| Crystal | Space group | Case | Method | Theoretical band gap [eV] |
|---|---|---|---|---|
| SrCuPb | P6₃/mmc, hexagonal | on the lattice of SrCuGe | PBEsol | 0.00 |
| TiRuSi | Pnma | - | HSE06 | 0.00 |
| ordered Sn₀.₅Si₀.₅N | Ima2, orthorhombic | at 5 GPa | B1WC | 1.13 |
| LaAg₄Al₂ | I4/mmm, tetragonal | - | r2SCAN | 0.00 |